Simulation summary

Crystal & Symmetry & Theory & Result \\
\hline
Sr2FeO4 & I4/mmm & DFT-r2SCAN & mass per unit volume 5.37 g/cm³; energy above the convex hull of competing phases -22 meV atom⁻¹; cohesive energy per atom 5.33 eV/atom; DOS at the Fermi level 0.11 per eV per atom \\
W2TeS3 & P3m1 & DFT-r2SCAN & mass per unit volume 7.91 g/cm³; energy above the convex hull of competing phases 73 meV atom⁻¹; cohesive energy per atom 5.14 eV/atom \\
trigonal MgZrN$_{2}$ & P3m1 & DFT-r2SCAN & mass per unit volume 4.69 g/cm³; energy above the convex hull of competing phases 96 meV atom⁻¹; cohesive energy per atom 5.76 eV/atom \\
triclinic Mg$_{10}$In$_{2}$O$_{13}$ & P$\bar{1}$ & DFT-r2SCAN & mass per unit volume 4.44 g/cm³; energy above the convex hull of competing phases 56 meV atom⁻¹; cohesive energy per atom 5.05 eV/atom \\
monoclinic RuVO$_{2}$F$_{6}$ & C2 & r2SCAN+rVV10 & mass per unit volume 4.30 g/cm³; energy above the convex hull of competing phases 68 meV atom⁻¹; cohesive energy per atom 4.48 eV/atom \\
trigonal ThAg$_{2}$As$_{2}$ & P$\bar{3}$m1 & DFT-r2SCAN & mass per unit volume 8.69 g/cm³; cohesive energy per atom 4.20 eV/atom \\
cubic ZrZn$_{3}$ & Fm$\bar{3}$m & DFT-r2SCAN & mass per unit volume 7.48 g/cm³; cohesive energy per atom 2.70 eV/atom; DOS at the Fermi level 0.302 per eV per atom \\
orthorhombic Nb$_{8}$W$_{5}$Ir$_{3}$ & Pmmm & DFT-r2SCAN & mass per unit volume 13.95 g/cm³; energy above the convex hull of competing phases 60 meV atom⁻¹; cohesive energy per atom 7.32 eV/atom; DOS at the Fermi level 0.62 per eV per atom \\
trigonal Ni$_{3}$Ga$_{3}$Bi & P$\bar{3}$m1 & DFT-r2SCAN & mass per unit volume 8.98 g/cm³; energy above the convex hull of competing phases 50 meV atom⁻¹; cohesive energy per atom 3.83 eV/atom; DOS at the Fermi level 0.34 per eV per atom \\
tetragonal TiNb$_{5}$Ge$_{6}$Sb$_{5}$Te & P4mm & DFT-r2SCAN & mass per unit volume 8.11 g/cm³; cohesive energy per atom 4.57 eV/atom; DOS at the Fermi level 0.289 per eV per atom \\
tetragonal InP$_{3}$N$_{6}$ & I$\bar{4}$2d & DFT-r2SCAN & mass per unit volume 4.14 g/cm³; cohesive energy per atom 4.58 eV/atom \\
tetragonal Co$_{3}$PdTe$_{4}$ & P$\bar{4}$2m & r2SCAN+rVV10 & mass per unit volume 7.29 g/cm³; energy above the convex hull of competing phases 156 meV atom⁻¹; cohesive energy per atom 3.73 eV/atom; DOS at the Fermi level 0.67 per eV per atom \\